Simulation summary

| compound | space group | method | effective mass of electrons [m0] |
|---|---|---|---|
| ScCu₂InO₄ | C2/m, No. 12 | PBEsol+U | 0.47 |
| Ga₈TeSSe₆ | Cm, No. 8 | GLLB-SC | 0.17 |